First-principles data

Formula  Case  Functional  Remark  Result
a C dangling bond (backed by three Si, a C adatom over a second-layer C) near the interface of nitrided SiO2 on the polar faces of 4H-SiC  0.5 Å into the amorphous SiO2 from interface 1, the Si face, (0001), of 4H-SiC against nitrided SiO2, total charge 0, reaction: C• + H2 → C-H + H  HISS + transition-state theory with a kT/h prefactor  one path at one site in one model; the same calculation in HSE06 missed its lab check  log10 of the forward rate constant (s⁻¹) from the ZPE-corrected barrier at 125 °C 8.7; log10 of the forward rate constant (s⁻¹) from the ZPE-corrected barrier at 400 °C 10.6; log10(k$_{reverse}$ [s⁻¹]) at 125 °C, incl. ZPE 6.9; log10(k$_{reverse}$ [s⁻¹]) at 400 °C, incl. ZPE 9.6
SiO$_2$ on pseudomorphic Si$_{0.75}$Ge$_{0.25}$(110) with the in-plane lattice constant of Si  Si dangling bond (backed by three Si, a centre of the Pb family) near the interface, 0.7 Å into the Si0.75Ge0.25 from interface 2, total charge +1, reaction: Si-H + H on an anion → bare Si + H2  r2SCAN + transition-state theory with a kT/h prefactor  one path at one site in one model; the H2 is bound to the site; the same calculation in HSE06 missed its lab check  log10 of the forward rate constant (s⁻¹) from the ZPE-corrected barrier at 125 °C 8.9; log10 of the forward rate constant (s⁻¹) from the ZPE-corrected barrier at 400 °C 10.8
regular O atom near the interface of amorphous Al2O3 on β-Ga2O3(-201)  5.0 Å into the amorphous Al2O3 from interface 1, total charge +1, reaction: O-H → H on another O, sought towards the channel's middle  HISS + transition-state theory with a kT/h prefactor  one path at one site in one model; not checked against measurements  log10 of the forward rate constant (s⁻¹) from the ZPE-corrected barrier at 125 °C 2.2; log10 of the forward rate constant (s⁻¹) from the ZPE-corrected barrier at 400 °C 6.8
O vacancy near the interface of a-Al$_2$O$_3$ on In$_2$O$_3$(001) in the bixbyite (Ia-3) structure  5.2 Å into the amorphous Al2O3 from interface 1, total charge 0, reaction: the O vacancy + H2 → 2 H on its cations  r2SCAN + transition-state theory with a kT/h prefactor  one path at one site in one model; not checked against measurements  log10 of the forward rate constant (s⁻¹) from the ZPE-corrected barrier at 125 °C 3.1; log10 of the forward rate constant (s⁻¹) from the ZPE-corrected barrier at 400 °C 7.3; log10(k$_{reverse}$ [s⁻¹]) at 125 °C, incl. ZPE -16.0; log10(k$_{reverse}$ [s⁻¹]) at 400 °C, incl. ZPE -4.0